DFT results

Fe3Si on CdS(000-1); r²SCAN; interface energy: 1.25 J/m²
ErSb/GaN (000-1) stack; r²SCAN; interface energy: 0.59 J/m²
HfMo2/AlGaN2 (0001) stack; r²SCAN; interface energy: 0.16 J/m²
YAg on SiGe(110); r²SCAN; interface energy: -0.83 J/m²
Bi/In2AsP (001) stack; r²SCAN; interface energy: 0.52 J/m²
YNi/F-terminated diamond (001) stack; r²SCAN; interface energy: -5.48 J/m²
NbN/GaN (10-10) stack; r²SCAN; interface energy: 1.13 J/m²
La2Sn5/Ge (001) stack; r²SCAN; interface energy: 0.23 J/m²
Yb on BeTe(001); r²SCAN; interface energy: -2.15 J/m²
ScCo2 on Ge(111); r²SCAN; interface energy: -0.20 J/m²
PtSn2 on Ga2AsSb(001); r²SCAN; interface energy: 0.58 J/m²
Ta2B/Ga2AsP (110) stack; r²SCAN; interface energy: 0.88 J/m²